[r²SCAN] tetragonal BaZnTiSe4 (P4/nbm): hole effective mass (harmonic mean over directions) = 0.769 m0
[r²SCAN] In2Al3GaP4As2 (C2): hole effective mass (harmonic mean over directions) = 0.264 m0, arithmetic mean of the Voigt and Reuss shear moduli = 42.74 GPa, Young's modulus (Voigt–Reuss–Hill average) = 108.3 GPa, mixing enthalpy with respect to Imm2 InAl2P2As and Imm2 InGa2P2As = 3.571 meV per atom, Poisson's ratio (Voigt–Reuss–Hill average) = 0.267, empirical-model Hv = 6.453 GPa
[r²SCAN+rVV10] triclinic Pt2Te2Se3S5 (P1) (remark: doubtful: the gap is so narrow that the bands may be inverted): hole effective mass (harmonic mean over directions) = 0.689 m0
[r²SCAN] monoclinic Sr2Bi2O2Te3 (C2/m) (remark: doubtful): hole effective mass (harmonic mean over directions) = 0.278 m0
[rVV10] monoclinic TaNbI6Br2 (C2) (remark: doubtful: the gap is so narrow that the bands may be inverted): hole effective mass (harmonic mean over directions) = 0.718 m0
[optB88-vdW] Li6SnSi2F18 (P3) (remark: doubtful): hole effective mass (harmonic mean over directions) = 6.031 m0
[r²SCAN] orthorhombic Sc2BiSbO8 (Immm): hole effective mass (harmonic mean over directions) = 1.639 m0, arithmetic mean of the Voigt and Reuss shear moduli = 87.79 GPa, Young's modulus (Voigt–Reuss–Hill average) = 226.4 GPa, mixing enthalpy with respect to Cmmm ScBiO4 and Cmmm ScSbO4 = 1.768 meV per atom, Poisson's ratio (Voigt–Reuss–Hill average) = 0.289, isotropic aggregate V_P = 6.940 km s⁻¹
[GGA-PBEsol] InAl4N5 (I-4) (remark: doubtful): hole effective mass (harmonic mean over directions) = 0.606 m0